{"formula": "TcTiS2Br2", "sg": "P-1", "xc": "r2SCAN+rVV10", "formation energy [eV/atom]": -1.09}
{"formula": "CaAc2Sb4", "sg": "P-4m2", "xc": "GGA-PBE", "formation energy [eV/atom]": -0.90}